formula  symmetry  case  method  remark  ΔE_sub [eV]
Cd₆S₅Se  Pmmm, no. 47  I atom occupying a S lattice site (site 3 of 3), 1 out of 20  r2SCAN+rVV10  doubtful: it includes the strain energy of another functional's geometry  0.6
orthorhombic perovskite YGaO₃  -  Cd atom occupying a Ga lattice site, 1 out of 8  SevenNet-0 (machine-learned potential)  -  3.6
4H-Ag  P63/mmc  Sb substituting for Ag (site 1 of 2), 1 in 36  r2SCAN+SOC  doubtful  0.1
nickel aluminate  I4₁/amd, no. 141  Na atom occupying a Ni lattice site, 1 out of 4  SCAN+rVV10  doubtful: it includes the strain energy of another functional's geometry  -1.9
SnGe₂Si₃N₈  Imm2, no. 44  P atom occupying a N lattice site (next to 2 Ge and 2 Si), 1 out of 16  vdW-DF3-opt2  doubtful: it includes the strain energy of another functional's geometry  3.4
L10 manganese aluminum  -  Lu atom occupying a Mn lattice site, 1 out of 16  r2SCAN  -  1.1
HfSn₃S₂Se₆  Pm, no. 6  Te atom occupying a S lattice site (next to 3 Sn), 1 out of 8  HSE06+D3(BJ)  doubtful: it includes the strain energy of another functional's geometry  0.8
cubic Hf3N4  I-43d  La substituting for Hf, 1 in 12  SevenNet-0+D3(BJ) (machine-learned potential)  -  2.9
MgO2  Pa-3  Be substituting for Mg, 1 in 16  r2SCAN  -  1.7
InAl2C  P63/mmc  Zn substituting for In, 1 in 8  HSE06  -  0.1
IrPd₃As₈  R3̄, no. 148  P atom occupying an As lattice site (next to 1 As and 3 Pd), 1 out of 16  PBEsol  -  -0.1
CuSn₂Sb₃  Cc, no. 9  Pb atom occupying a Sn lattice site (site 2 of 2), 1 out of 12  r2SCAN  -  0.2
MgCd₂Zn₃O₆  Pm, no. 6  Cu atom occupying a Cd lattice site (site 1 of 2), 1 out of 4  MACE-MPA-0+D3(BJ) (machine-learned potential)  -  1.3
cubic barium zirconate  -  Rh atom occupying a Zr lattice site, 1 out of 7  LDA  doubtful: it includes the strain energy of another functional's geometry  8.4
ordered Hf₀.₇₅Ti₀.₂₅O₂  P4̄3m, no. 215  N atom occupying an O lattice site (3-fold site), 1 out of 16  HSE06  doubtful: it includes the strain energy of another functional's geometry  5.5
beta-GaS  P63/mmc  Re substituting for Ga, 1 in 16  HSE06+D3(BJ)  doubtful: it includes the strain energy of another functional's geometry  4.1